Relaxed structures from a DFT study of Ru on Mg's site in MgZnSe2 (P-4m2)

They can include metastable forms and reference structures, such as a clean host or a free molecule. Learned potentials proposed many of the starting structures, and made any amorphous part.

A periodic cell (Mg11RuSe24Zn12, atomic moments summing to 1.7 μB), relaxed in r2SCAN+rVV10 with forces of up to 0.19 eV/Å left:
48
Lattice="-4.0806 -8.1612 -5.8158 4.0806 -8.1612 5.8158 -8.1612 4.0806 5.8158" pbc="T T T"
Zn -2.083 -10.173 -2.914
Zn -6.072 -6.166 -2.924
Se -2.047 -12.257 -1.558
Se -6.136 -8.162 -1.493
Se -2.031 -8.167 -1.496
Se -6.133 -4.112 -1.544
Se -2.065 -4.098 -1.518
Mg -4.064 -12.25 -0.003
Mg -4.082 -8.152 0.009
Mg 0.011 -8.174 0.021
Mg -8.198 -4.062 -0.018
Mg -4.109 -4.082 0.009
Mg -0.026 -4.029 0.009
Se 0.087 -14.378 1.515
Se -0.006 -10.264 1.493
Se -4.051 -10.204 1.513
Se -8.195 -6.092 1.525
Se -4.085 -6.117 1.54
Se 0.018 -6.106 1.529
Se -8.151 -2.027 1.511
Se -4.104 -2.044 1.541
Se -0.096 -1.951 1.546
Zn -6.109 -10.145 2.842
Zn -2.019 -10.224 2.907
Zn -6.143 -6.088 2.904
Zn -2.026 -6.132 2.903
Zn -10.15 -2.057 2.937
Zn -6.14 -2.011 2.916
Zn -2.099 -2.044 2.963
Se -6.178 -12.142 4.267
Se 2.091 -8.252 4.271
Se -1.986 -8.176 4.277
Se -6.097 -8.138 4.265
Se -6.128 -4.056 4.292
Se -2.031 -4.101 4.298
Se -6.149 0.044 4.292
Mg -8.147 -8.232 5.769
Mg -4.046 -8.159 5.785
Mg 0.05 -8.17 5.832
Mg -4.081 -4.08 5.806
Mg -4.113 0.031 5.818
Ru -8.158 4.067 5.807
Se -4.073 -6.128 7.318
Se -4.082 -2.028 7.311
Se 0.019 -6.117 7.354
Zn -6.128 -6.183 8.675
Zn -2.052 -6.068 8.725
Zn -6.092 -2.087 8.727

A periodic cell (Mg11RuSe24Zn12, atomic moments summing to 3.4 μB), relaxed in r2SCAN+rVV10 with forces of up to 0.21 eV/Å left:
48
Lattice="-4.0806 -8.1612 -5.8158 4.0806 -8.1612 5.8158 -8.1612 4.0806 5.8158" pbc="T T T"
Zn -6.133 -6.12 -2.895
Se -2.037 -12.249 -1.526
Se -6.128 -8.163 -1.519
Se -2.037 -8.162 -1.515
Se -6.146 -4.08 -1.518
Se -2.063 -4.076 -1.519
Mg -4.076 -12.24 -0.004
Mg -4.084 -8.161 0.003
Mg -8.196 -4.077 0.005
Mg -4.105 -4.083 0.007
Mg -0.01 -4.058 -0.014
Ru -0.002 -0.004 -0.004
Se -4.066 -10.204 1.525
Se 0 -10.226 1.511
Se -8.163 -6.117 1.524
Se -4.082 -6.123 1.533
Se -0.001 -6.108 1.509
Se -8.167 -2.031 1.517
Se -4.089 -2.04 1.527
Se 0.001 -14.294 1.559
Se -0.002 -2.034 1.557
Zn -6.115 -10.186 2.886
Zn -2.025 -10.212 2.906
Zn -10.187 -6.122 2.922
Zn -6.126 -6.112 2.91
Zn -2.031 -6.125 2.901
Zn -10.187 -2.038 2.923
Zn -6.134 -2.034 2.905
Zn -2.059 -2.042 2.918
Se -6.136 -12.241 4.247
Se 2.054 -8.166 4.242
Se -6.107 -8.16 4.284
Se -1.999 -8.166 4.278
Se -6.123 -4.073 4.287
Se -2.035 -4.087 4.286
Se -6.129 0.006 4.285
Mg -8.15 -8.194 5.8
Mg -4.051 -8.163 5.792
Mg 0.037 -8.164 5.818
Mg -8.157 -4.087 5.82
Mg -4.078 -4.077 5.807
Mg -4.092 0.009 5.812
Se -4.079 -6.127 7.319
Se 0.007 -6.12 7.332
Se -4.079 -2.033 7.328
Zn -6.12 -6.144 8.699
Zn -2.041 -6.134 8.698
Zn -6.123 -2.027 8.702

A periodic cell (Mg11RuSe24Zn12, charge +2), relaxed in r2SCAN+rVV10 with forces of up to 0.26 eV/Å left:
48
Lattice="-4.0806 -8.1612 -5.8158 4.0806 -8.1612 5.8158 -8.1612 4.0806 5.8158" pbc="T T T"
Zn -6.199 -6.173 -2.877
Se -6.146 -4.123 -1.555
Se -2.085 -4.131 -1.553
Se -2.068 -12.199 -1.535
Se -6.098 -8.187 -1.531
Se -2.041 -8.175 -1.506
Mg -4.105 -12.208 0.011
Mg -4.082 -8.193 0.042
Mg -8.135 -4.102 0.047
Mg -4.118 -4.132 -0.002
Ru 0 -0.008 0.004
Se -0.006 -14.4 1.427
Se -0.006 -1.93 1.421
Se -8.128 -6.15 1.52
Se -4.062 -6.144 1.537
Se -4.098 -2.071 1.493
Se -8.142 -2.037 1.503
Se -4.088 -10.224 1.598
Se 0.015 -10.21 1.572
Se 0.041 -6.112 1.557
Zn -2.03 -10.202 2.947
Zn -6.143 -10.092 2.908
Zn -10.112 -6.078 2.91
Zn -6.089 -6.108 2.916
Zn -2.027 -6.124 2.899
Zn -10.116 -2.099 2.915
Zn -6.117 -2.072 2.904
Zn -2.131 -2.026 2.908
Se -2.007 -4.06 4.241
Se -1.963 -8.15 4.288
Se -6.086 -8.131 4.325
Se -6.117 -4.083 4.293
Se -6.109 -0.034 4.295
Se -6.255 -12.24 4.383
Se 2.171 -8.156 4.382
Mg -8.176 -0.056 5.746
Mg -4.015 -8.154 5.805
Mg -8.157 -8.107 5.763
Mg -8.136 -4.084 5.832
Mg -4.054 -4.07 5.772
Mg -4.064 -0.018 5.809
Mg -0.005 -8.145 5.896
Se -4.07 -6.102 7.329
Se -4.054 -2.056 7.343
Se -0.044 -6.079 7.374
Zn -6.075 -6.211 8.686
Zn -2.092 -6.209 8.725
Zn -6.065 -1.947 8.688

A periodic cell (Mg11RuSe24Zn12, charge +2, atomic moments summing to 1.7 μB), relaxed in r2SCAN+rVV10 with forces of up to 0.28 eV/Å left:
48
Lattice="-4.0806 -8.1612 -5.8158 4.0806 -8.1612 5.8158 -8.1612 4.0806 5.8158" pbc="T T T"
Zn -6.214 -6.166 -2.83
Se -2.048 -12.224 -1.516
Se -6.112 -8.184 -1.494
Se -2.031 -8.166 -1.46
Se -6.186 -4.108 -1.522
Se -2.089 -4.105 -1.523
Mg -4.095 -12.213 0.01
Mg -8.22 -4.095 0.035
Mg -4.138 -4.122 0.014
Mg -4.084 -8.185 0.059
Se 0.007 -10.25 1.549
Se -8.154 -6.135 1.528
Se 0.031 -6.079 1.531
Se -4.086 -2.051 1.499
Se -8.159 -2.034 1.504
Se 0.012 -1.868 1.534
Se 0.01 -14.459 1.568
Se -4.073 -10.226 1.59
Se -4.072 -6.138 1.552
Zn -2.022 -10.211 2.945
Zn -6.142 -10.095 2.868
Zn -6.106 -6.113 2.921
Zn -2.022 -6.123 2.894
Zn -6.122 -2.063 2.894
Zn -2.135 -2.021 2.944
Zn -10.097 -6.075 2.975
Zn -10.09 -2.083 2.978
Se 2.233 -8.175 4.239
Se -2.003 -4.069 4.248
Se -6.319 -12.255 4.266
Se -6.093 -8.153 4.317
Se -1.923 -8.155 4.276
Se -6.123 -4.077 4.283
Se -6.131 -0.016 4.283
Mg -8.145 -8.192 5.794
Mg -3.997 -8.173 5.771
Ru 4.066 -8.153 5.82
Mg -4.059 -4.071 5.756
Mg -8.179 0.024 5.771
Mg -4.098 0.005 5.809
Mg 0.072 -8.154 5.853
Mg -8.119 -4.087 5.851
Se -4.068 -6.12 7.284
Se -0.005 -6.1 7.345
Se -4.059 -2.048 7.313
Zn -6.075 -6.244 8.639
Zn -2.075 -6.228 8.655
Zn -6.074 -1.932 8.652

A periodic cell (Mg11RuSe24Zn12, charge +4, atomic moments summing to 1.6 μB), relaxed in r2SCAN+rVV10 with forces of up to 0.35 eV/Å left:
48
Lattice="-4.0806 -8.1612 -5.8158 4.0806 -8.1612 5.8158 -8.1612 4.0806 5.8158" pbc="T T T"
Zn -6.299 -6.175 -2.818
Se -2.109 -4.151 -1.556
Se -6.148 -4.111 -1.572
Se -2.086 -12.188 -1.524
Se -6.087 -8.194 -1.538
Se -2.055 -8.181 -1.514
Mg -4.132 -12.174 0.007
Mg -4.084 -8.187 0.049
Mg -4.14 -4.149 -0.001
Mg -8.09 -4.095 0.067
Se -0.021 -14.448 1.424
Se -0.001 -1.889 1.403
Se -8.117 -6.162 1.497
Se -4.072 -6.148 1.547
Se -4.109 -2.073 1.477
Se -8.141 -2.009 1.473
Se -4.087 -10.215 1.616
Se -0.005 -10.197 1.573
Se 0.02 -6.108 1.553
Zn -6.134 -9.973 2.855
Zn -6.086 -6.091 2.91
Zn -2.042 -6.114 2.894
Zn -10.027 -2.111 2.949
Zn -6.128 -2.085 2.883
Zn -2.212 -2.028 2.943
Zn -2.034 -10.181 2.959
Zn -10.015 -6.08 2.951
Se -2.005 -4.056 4.223
Se -1.952 -8.131 4.275
Se -6.13 -4.075 4.282
Se -6.112 -0.05 4.3
Se -6.322 -12.238 4.408
Se 2.203 -8.157 4.391
Se -6.097 -8.107 4.35
Mg -4.059 -4.057 5.738
Mg -8.193 -0.092 5.718
Ru 4.059 -8.161 5.817
Mg -8.176 -8.069 5.758
Mg -3.996 -8.12 5.787
Mg -8.137 -4.078 5.826
Mg -4.06 -0.036 5.801
Mg -0.053 -8.135 5.919
Se -4.077 -6.069 7.327
Se -0.058 -6.052 7.361
Se -4.049 -2.072 7.354
Zn -6.094 -6.321 8.604
Zn -6.083 -1.832 8.607
Zn -2.096 -6.322 8.65

A periodic cell (Mg11RuSe24Zn12, charge -2, atomic moments summing to 1.7 μB), relaxed in r2SCAN+rVV10 with forces of up to 0.21 eV/Å left:
48
Lattice="-4.0806 -8.1612 -5.8158 4.0806 -8.1612 5.8158 -8.1612 4.0806 5.8158" pbc="T T T"
Zn -2.155 -10.212 -2.949
Zn -6.039 -6.117 -2.88
Zn -2.027 -6.097 -2.807
Se -2.048 -12.3 -1.589
Se -6.116 -8.173 -1.487
Se -2.02 -8.19 -1.49
Se -6.158 -4.067 -1.464
Se -2.039 -4.013 -1.496
Mg -4.027 -12.277 0.004
Mg -4.065 -8.177 0.015
Mg 0.01 -8.197 0.021
Mg -8.169 -8.138 0.005
Mg -8.273 -4.064 -0.004
Mg -4.084 -4.057 0.018
Mg -0.003 -3.932 0.024
Se -0.062 -10.32 1.413
Se -0.032 -6.08 1.444
Se -0.015 -1.835 1.421
Se -4.065 -10.228 1.533
Se -8.178 -6.105 1.54
Se -4.074 -6.123 1.54
Se 0.075 -14.299 1.644
Se -8.157 -2.038 1.56
Se -4.055 -2.028 1.559
Zn -6.117 -10.308 2.937
Zn -2.009 -10.227 2.908
Zn -6.136 -6.129 2.911
Zn -2.006 -6.145 2.912
Zn -6.106 -2.012 2.919
Zn -1.933 -2.035 2.877
Se 1.973 -8.239 4.073
Se -6.095 -8.19 4.269
Se -1.96 -8.181 4.303
Se -6.104 -4.079 4.299
Se -1.997 -4.094 4.288
Se -6.125 0.032 4.294
Se -6.306 -12.211 4.419
Mg -8.177 -8.389 5.757
Mg -4.038 -8.195 5.79
Mg 0.182 -8.153 5.826
Ru 3.762 -7.925 5.762
Mg -4.046 -4.095 5.808
Se -4.032 -6.152 7.299
Se -4.058 -2.04 7.3
Se 0.05 -6.122 7.38
Zn -6.157 -6.175 8.58
Zn -6.135 -2.096 8.655
Zn -2.016 -5.999 8.784

A periodic cell (Mg11RuSe24Zn12, charge -4), relaxed in r2SCAN+rVV10 with forces of up to 0.25 eV/Å left:
48
Lattice="-4.0806 -8.1612 -5.8158 4.0806 -8.1612 5.8158 -8.1612 4.0806 5.8158" pbc="T T T"
Se -4.121 -6.15 -4.003
Zn -2.064 -10.221 -2.893
Zn -2.038 -6.037 -2.827
Zn -6.155 -5.966 -2.737
Se -2.028 -12.283 -1.55
Se -1.956 -8.152 -1.484
Se -2.003 -3.961 -1.467
Se -6.112 -8.16 -1.45
Se -6.29 -3.962 -1.357
Mg -4.136 -4.01 -0.074
Mg -4.018 -8.212 0.023
Mg -4.007 -12.217 0.051
Mg -8.142 -8.099 0.064
Mg -9.249 -3.917 0.413
Se 0.051 -10.387 1.424
Se -0.055 -6.079 1.437
Se 0.15 -1.714 1.376
Se -4.057 -10.199 1.516
Se -4.055 -6.065 1.458
Se -8.166 -6.022 1.526
Se -4.006 -2.006 1.526
Se -8.115 -1.954 1.606
Zn -2.007 -10.326 2.798
Zn -1.843 -1.938 2.805
Zn 1.931 -6.204 2.91
Zn -2.044 -6.113 2.895
Zn -6.098 -6.034 2.871
Zn -6.05 -2.028 2.923
Zn -7.196 -10.382 3.754
Se -5.978 -12.486 3.92
Se -1.944 -8.189 4.217
Se -6.06 -8.063 4.158
Se -1.953 -4.044 4.248
Se 2.28 -8.147 4.317
Se -6.046 -4.048 4.316
Se -6.084 -0.028 4.318
Ru -7.738 -11.77 5.731
Mg -8.041 -8.691 5.69
Mg -4.065 -8.248 5.669
Mg 0.175 -8.187 5.692
Mg -3.967 -4.07 5.828
Mg -8.102 -4.173 5.865
Mg -8.12 0.197 5.864
Se -4.095 -6.206 7.195
Se 0.104 -6.205 7.253
Se -4.181 -2.027 7.308
Zn -2.031 -6.311 8.53
Zn -6.124 -6.013 8.69

A periodic cell (Mg11RuSe24Zn12, charge -3, atomic moments summing to 0.9 μB), relaxed in r2SCAN+rVV10 with forces of up to 0.28 eV/Å left:
48
Lattice="-4.0806 -8.1612 -5.8158 4.0806 -8.1612 5.8158 -8.1612 4.0806 5.8158" pbc="T T T"
Zn -2.097 -10.228 -2.891
Zn -1.984 -6.046 -2.803
Zn -6.145 -6.027 -2.726
Se -2.045 -12.279 -1.545
Se -6.099 -8.172 -1.458
Se -1.978 -8.153 -1.491
Se -2.001 -3.981 -1.471
Se -6.288 -4.012 -1.378
Mg -4.142 -4.04 -0.077
Mg -4.02 -8.221 0.049
Mg -8.155 -8.115 0.032
Mg -4.017 -12.205 0.072
Mg -9.178 -3.997 0.349
Se 0.047 -10.313 1.441
Se -0.045 -6.062 1.449
Se 0.1 -1.732 1.398
Se -8.192 -6.061 1.531
Se -4.056 -6.078 1.476
Se -4.014 -2.029 1.514
Se -4.059 -10.199 1.551
Se -8.139 -1.995 1.555
Se 0.004 -14.198 1.8
Zn -2.013 -10.325 2.827
Zn -1.884 -1.978 2.833
Zn 1.964 -6.189 2.876
Zn -2.035 -6.119 2.903
Zn -6.107 -6.048 2.859
Zn -6.067 -2.062 2.886
Zn -7.229 -10.297 3.811
Se -6.015 -12.441 3.914
Se -1.899 -8.191 4.23
Se 2.284 -8.183 4.247
Se -6.065 -8.061 4.191
Se -6.055 -4.059 4.302
Se -1.958 -4.054 4.264
Se -6.098 -0.053 4.284
Ru -7.808 -11.739 5.75
Mg -8.073 -8.459 5.744
Mg -4.026 -8.252 5.654
Mg 0.217 -8.196 5.712
Mg -8.11 -4.124 5.844
Mg -3.983 -4.066 5.831
Mg -8.116 0.192 5.857
Se -4.061 -6.22 7.183
Se 0.12 -6.202 7.274
Se -4.15 -2.016 7.312
Zn -2.013 -6.307 8.55
Zn -6.083 -6.078 8.648

A periodic cell (Mg11RuSe24Zn12, charge -1, atomic moments summing to 2.5 μB), relaxed in r2SCAN+rVV10 with forces of up to 0.15 eV/Å left:
48
Lattice="-4.0806 -8.1612 -5.8158 4.0806 -8.1612 5.8158 -8.1612 4.0806 5.8158" pbc="T T T"
Zn -2.079 -10.209 -2.909
Zn -6.089 -6.107 -2.911
Zn -2.079 -6.102 -2.91
Se -2.033 -12.259 -1.535
Se -6.127 -8.158 -1.516
Se -2.036 -8.156 -1.524
Se -6.132 -4.069 -1.505
Se -2.05 -4.06 -1.524
Mg -4.061 -12.257 -0.003
Mg -4.078 -8.163 -0.009
Mg -0.003 -8.165 -0.003
Mg -8.207 -4.077 -0.006
Mg -4.083 -4.069 0.004
Mg -0.008 -4.035 -0.001
Se -0.002 -14.287 1.533
Se -4.062 -10.205 1.513
Se -0.008 -10.217 1.501
Se -8.171 -6.117 1.531
Se -4.077 -6.122 1.526
Se -0.009 -6.111 1.498
Se -8.174 -2.038 1.531
Se -4.082 -2.039 1.54
Se -0.005 -2.03 1.534
Zn -6.114 -10.236 2.901
Zn -2.025 -10.211 2.904
Zn 2.033 -10.178 2.897
Zn 2.029 -6.151 2.902
Zn -6.127 -6.123 2.901
Zn -2.025 -6.129 2.904
Zn -6.132 -2.031 2.905
Zn -2.011 -2.042 2.905
Se -6.131 -12.241 4.272
Se -6.111 -8.168 4.274
Se -2.019 -8.167 4.288
Se 2.044 -8.165 4.261
Se -6.119 -4.081 4.287
Se -2.034 -4.094 4.297
Se -6.127 0.008 4.283
Mg -8.154 -8.206 5.809
Mg -4.071 -8.171 5.804
Mg 0.049 -8.166 5.809
Ru 4.076 -8.161 5.81
Mg -4.076 -4.085 5.818
Mg -4.091 0.009 5.813
Se -4.078 -6.133 7.324
Se 0.017 -6.128 7.34
Se -4.081 -2.036 7.325
Zn -2.03 -6.091 8.72

A periodic cell (Mg11RuSe24Zn12, charge +1, atomic moments summing to 0.8 μB), relaxed in r2SCAN+rVV10 with forces of up to 0.26 eV/Å left:
48
Lattice="-4.0806 -8.1612 -5.8158 4.0806 -8.1612 5.8158 -8.1612 4.0806 5.8158" pbc="T T T"
Zn -6.162 -6.139 -2.857
Se -2.043 -12.229 -1.533
Se -6.123 -8.157 -1.492
Se -2.036 -8.158 -1.462
Se -6.176 -4.09 -1.515
Se -2.079 -4.087 -1.533
Mg -4.079 -12.226 0.003
Mg -8.236 -4.084 0.016
Mg -4.123 -4.093 0.008
Mg -4.091 -8.175 0.051
Se 0.007 -14.402 1.541
Se 0.008 -10.238 1.535
Se -8.172 -6.116 1.531
Se -4.078 -6.121 1.544
Se 0.024 -6.077 1.522
Se -8.174 -2.033 1.511
Se -4.086 -2.035 1.511
Se 0.003 -1.888 1.515
Se -4.081 -10.224 1.574
Zn -2.023 -10.21 2.928
Zn -6.155 -10.146 2.88
Zn -6.122 -6.111 2.912
Zn -2.024 -6.116 2.893
Zn -6.133 -2.041 2.893
Zn -2.094 -1.996 2.929
Zn -10.159 -6.073 2.954
Zn -10.151 -2.075 2.955
Se 2.173 -8.167 4.249
Se -2.002 -4.059 4.25
Se -6.28 -12.246 4.287
Se -6.105 -8.157 4.294
Se -1.95 -8.155 4.274
Se -6.127 -4.07 4.277
Se -6.142 0.008 4.271
Mg -8.149 -8.2 5.797
Mg -4.024 -8.18 5.768
Mg 0.073 -8.147 5.833
Ru 4.056 -8.139 5.81
Mg -8.13 -4.08 5.845
Mg -4.061 -4.065 5.755
Mg -4.109 0.026 5.803
Mg -8.179 0.054 5.786
Se -4.075 -6.123 7.266
Se -4.067 -2.031 7.292
Se -0.003 -6.1 7.353
Zn -6.077 -6.184 8.655
Zn -2.086 -6.161 8.67
Zn -6.076 -1.977 8.664

A periodic cell (Mg11RuSe24Zn12, charge +1, atomic moments summing to 2.6 μB), relaxed in r2SCAN+rVV10 with forces of up to 0.26 eV/Å left:
48
Lattice="-4.0806 -8.1612 -5.8158 4.0806 -8.1612 5.8158 -8.1612 4.0806 5.8158" pbc="T T T"
Zn -2.027 -6.137 -2.88
Zn -6.222 -6.105 -2.823
Se -2.035 -12.212 -1.507
Se -6.118 -8.163 -1.51
Se -2.038 -8.143 -1.476
Se -6.184 -4.06 -1.496
Se -2.086 -4.063 -1.542
Ru -0.008 -16.302 0.002
Mg -4.09 -12.212 0.002
Mg -4.093 -8.178 0.045
Mg -8.232 -4.098 0.031
Mg -4.12 -4.092 0.01
Se 0.003 -10.215 1.543
Se -8.138 -6.139 1.527
Se -4.076 -6.125 1.54
Se 0.003 -6.057 1.498
Se -8.187 -2.041 1.516
Se -4.069 -2.027 1.499
Se 0.105 -1.923 1.533
Se -0.091 -14.377 1.577
Se -4.098 -10.219 1.581
Zn -6.165 -10.197 2.913
Zn -2.036 -10.193 2.926
Zn -6.107 -6.14 2.919
Zn -2.026 -6.104 2.889
Zn -6.126 -2.074 2.883
Zn -2.045 -1.992 2.886
Zn -10.093 -6.085 2.976
Se 2.149 -8.075 4.228
Se -2.003 -4.043 4.238
Se -6.237 -12.347 4.26
Se -6.113 -8.187 4.31
Se -1.966 -8.139 4.275
Se -6.121 -4.094 4.277
Se -6.126 -0.035 4.267
Mg -8.151 -8.189 5.821
Mg -4.032 -8.18 5.78
Mg 0.066 -8.14 5.816
Mg -8.133 -4.068 5.835
Mg -4.055 -4.063 5.758
Mg -4.094 -0.001 5.803
Mg -8.174 0.053 5.757
Se -4.079 -6.12 7.277
Se -0.009 -6.103 7.33
Se -4.076 -2.042 7.315
Zn -2.064 -6.228 8.646
Zn -6.118 -1.922 8.65
Zn -6.082 -6.136 8.676

A periodic cell (Mg11RuSe24Zn12, charge +3, atomic moments summing to 0.8 μB), relaxed in r2SCAN+rVV10 with forces of up to 0.28 eV/Å left:
48
Lattice="-4.0806 -8.1612 -5.8158 4.0806 -8.1612 5.8158 -8.1612 4.0806 5.8158" pbc="T T T"
Zn -6.259 -6.17 -2.846
Se -6.151 -4.117 -1.562
Se -2.096 -4.149 -1.55
Se -2.075 -12.192 -1.523
Se -6.085 -8.191 -1.538
Se -2.044 -8.178 -1.506
Mg -4.121 -12.192 0.011
Mg -4.131 -4.144 0.001
Ru -0.003 -0.007 0.008
Mg -4.079 -8.192 0.052
Mg -8.109 -4.103 0.062
Se -0.012 -14.444 1.443
Se -0.003 -1.9 1.433
Se -8.115 -6.159 1.509
Se -4.066 -6.147 1.54
Se -4.106 -2.072 1.478
Se -8.136 -2.028 1.488
Se -4.086 -10.221 1.606
Se 0.013 -10.208 1.581
Se 0.035 -6.111 1.562
Zn -6.131 -10.047 2.896
Zn -10.049 -6.078 2.938
Zn -6.083 -6.099 2.919
Zn -2.038 -6.118 2.897
Zn -10.062 -2.11 2.934
Zn -6.119 -2.078 2.898
Zn -2.181 -2.028 2.926
Zn -2.033 -10.195 2.951
Se -2.009 -4.059 4.234
Se -6.083 -8.12 4.336
Se -1.952 -8.143 4.278
Se -6.12 -4.078 4.288
Se -6.104 -0.048 4.304
Se -6.296 -12.246 4.376
Se 2.21 -8.153 4.369
Mg -8.181 -0.086 5.73
Mg -8.157 -8.082 5.755
Mg -3.999 -8.141 5.797
Mg -8.129 -4.084 5.832
Mg -4.057 -4.068 5.758
Mg -4.056 -0.029 5.808
Mg -0.03 -8.14 5.909
Se -4.07 -6.09 7.334
Se -0.055 -6.069 7.364
Se -4.042 -2.068 7.355
Zn -6.075 -6.265 8.662
Zn -2.093 -6.267 8.702
Zn -6.065 -1.889 8.654

A periodic cell (Mg11RuSe24Zn12, charge +3, atomic moments summing to 2.5 μB), relaxed in r2SCAN+rVV10 with forces of up to 0.30 eV/Å left:
48
Lattice="-4.0806 -8.1612 -5.8158 4.0806 -8.1612 5.8158 -8.1612 4.0806 5.8158" pbc="T T T"
Zn -6.261 -6.161 -2.786
Se -2.051 -12.235 -1.51
Se -6.1 -8.187 -1.492
Se -2.038 -8.179 -1.457
Se -6.18 -4.1 -1.518
Se -2.098 -4.114 -1.525
Mg -4.101 -12.202 0.012
Mg -4.142 -4.131 0.024
Mg -4.083 -8.186 0.076
Mg -8.197 -4.092 0.057
Se -0.004 -10.244 1.549
Se -8.149 -6.144 1.524
Se 0.021 -6.083 1.525
Se -4.091 -2.05 1.492
Se -8.157 -2.021 1.499
Se 0.02 -1.863 1.518
Se 0.009 -14.474 1.554
Se -4.071 -10.231 1.605
Se -4.072 -6.141 1.56
Zn -6.141 -10.029 2.833
Zn -6.101 -6.105 2.92
Zn -2.024 -6.124 2.894
Zn -6.124 -2.066 2.89
Zn -2.021 -10.202 2.957
Zn -10.046 -6.089 3.004
Zn -10.042 -2.098 3.005
Zn -2.186 -2.022 2.968
Se -1.988 -4.068 4.237
Se -6.342 -12.249 4.307
Se 2.244 -8.178 4.253
Se -6.092 -8.145 4.328
Se -1.914 -8.149 4.275
Se -6.125 -4.074 4.277
Se -6.128 -0.015 4.285
Mg -4.054 -4.067 5.729
Mg -8.146 -8.181 5.792
Mg -3.984 -8.164 5.764
Ru 4.057 -8.157 5.821
Mg -8.114 -4.088 5.847
Mg -8.182 0.009 5.757
Mg -4.093 -0.001 5.807
Mg 0.057 -8.148 5.863
Se -4.067 -6.104 7.276
Se -0.007 -6.087 7.35
Se -4.057 -2.059 7.31
Zn -6.083 -6.304 8.591
Zn -2.079 -6.278 8.621
Zn -6.083 -1.883 8.603

A periodic cell (Mg23RuSe48Zn24, atomic moments summing to 3.4 μB), relaxed in r2SCAN+rVV10:
96
Lattice="0 8.1612 11.6317 8.1612 -12.2419 0 8.1612 12.2419 0" pbc="T T T"
Mg 4.076 -4.08 -0.001
Mg 8.16 -4.096 0.004
Mg 12.242 -4.081 0
Mg 4.041 0.001 0.003
Mg 12.282 0 0.003
Ru 16.319 0 0
Mg 8.163 4.094 0.002
Mg 12.246 4.08 -0.001
Se 8.164 -10.24 1.549
Se 8.163 -6.151 1.517
Se 4.074 -2.04 1.523
Se 8.162 -2.045 1.518
Se 12.251 -2.04 1.525
Se 4.076 2.04 1.524
Se 8.162 2.045 1.518
Se 12.25 2.04 1.523
Se 4.082 6.12 1.524
Se 8.162 6.148 1.516
Se 12.243 6.121 1.522
Se 8.163 10.238 1.548
Zn 6.123 -6.124 2.899
Zn 10.201 -6.125 2.901
Zn 6.12 -2.039 2.898
Zn 10.203 -2.039 2.898
Zn 2.049 2.036 2.921
Zn 6.122 2.039 2.899
Zn 10.203 2.039 2.897
Zn 14.278 2.038 2.918
Zn 6.124 6.121 2.901
Zn 10.201 6.122 2.9
Zn 6.117 10.201 2.922
Zn 10.209 10.201 2.92
Se 6.12 -4.081 4.28
Se 10.203 -4.082 4.28
Se 2.042 -0.003 4.302
Se 6.119 0 4.284
Se 10.204 0 4.283
Se 14.282 0 4.301
Se 2.042 4.082 4.293
Se 6.123 4.08 4.285
Se 10.2 4.08 4.282
Se 14.282 4.083 4.291
Se 6.125 8.155 4.293
Se 10.199 8.156 4.292
Mg 8.16 -4.081 5.806
Mg 4.085 0.001 5.821
Mg 8.161 0.007 5.807
Mg 12.238 0.001 5.819
Mg 4.085 4.081 5.817
Mg 8.162 4.084 5.817
Mg 12.238 4.08 5.813
Mg 4.079 8.159 5.811
Mg 8.161 8.159 5.823
Mg 12.244 8.159 5.811
Mg 8.161 12.238 5.826
Mg 8.161 16.318 5.814
Se 8.162 -6.122 7.332
Se 8.163 -2.037 7.327
Se 4.083 2.042 7.347
Se 8.162 2.041 7.342
Se 12.241 2.041 7.345
Se 4.086 6.123 7.342
Se 12.237 6.121 7.34
Se 4.086 10.198 7.339
Se 12.24 10.197 7.34
Se 8.163 14.283 7.345
Se 8.162 6.121 7.352
Se 8.164 10.197 7.352
Zn 6.125 -2.034 8.708
Zn 10.202 -2.035 8.709
Zn 6.124 2.037 8.729
Zn 10.201 2.038 8.726
Zn 2.04 6.115 8.713
Zn 6.121 6.12 8.734
Zn 10.204 6.121 8.733
Zn 14.284 6.112 8.71
Zn 6.121 10.197 8.731
Zn 10.205 10.197 8.733
Zn 6.122 14.282 8.725
Zn 10.202 14.283 8.728
Se 6.124 -0.008 10.106
Se 10.204 -0.007 10.104
Se 2.038 4.085 10.107
Se 6.12 4.077 10.111
Se 10.201 4.077 10.11
Se 14.282 4.085 10.105
Se 2.001 8.161 10.085
Se 6.101 8.16 10.118
Se 10.223 8.16 10.119
Se 14.32 8.161 10.08
Se 6.123 12.242 10.107
Se 10.205 12.242 10.108
Mg 8.164 -0.042 11.626
Mg 8.161 8.161 11.626
Mg 4.081 12.241 11.63
Mg 8.159 16.363 11.626
